compound & case & method & remark & result \\
\hline
bilayer of GaSe-type GaInTe2 (Te-Ga-In-Te from the bottom) on GaSe-type GaInTe2 (Te-In-Ga-Te from the bottom) midway between AbbA BaaB and AbbA CbbC stacking & sites lettered from the bottom, anions in capitals & LDA & not checked against measurements & energy vs. the AbbA BaaB stacking 20.78 meV per unit cell; d$_{int}$ (distance between the layers' facing atomic planes) 3.372 Å \\
Ga$_2$SSe bilayer of GaSe-type layers in AbbA CbbC stacking, the lower layer Se-Ga-Ga-S and the upper S-Ga-Ga-Se from the bottom & sites lettered from the bottom, anions in capitals & r²SCAN+rVV10 & not checked against measurements & energy vs. the AbbA BaaB stacking 1.54 meV per unit cell; d$_{int}$ (distance between the layers' facing atomic planes) 3.136 Å; out-of-plane rigid-layer mode frequency 26.1 cm⁻¹ \\
antiparallel-oriented InTe bilayer (GaSe-type), AbbA-CbbC & sites lettered from the bottom, anions in capitals & rev-vdW-DF2 & not checked against measurements; sensitive to the choice of valence shells & energy vs. the AbbA BaaB stacking -11.97 meV per unit cell; d$_{int}$ (distance between the layers' facing atomic planes) 3.143 Å \\